## CH₃CHC adsorbed on the Pt(111) surface
r²SCAN+rVV10//rev-vdW-DF2 results
remark: the same calculation in rev-vdW-DF2 missed its lab check
formation energy ΔEf with respect to gaseous CH₄ and H₂: 2.01 eV

## Rh(CH₃C(O)CHC(CH₂)O)(C₂H₄)₂ adsorbed on a (211)-oriented rhodium substrate
RPBE//rev-vdW-DF2 results
remark: the same calculation in rev-vdW-DF2 missed its lab check
ΔEf [Rh(s), CH₄(g), H₂O(g), H₂(g) reference]: 10.75 eV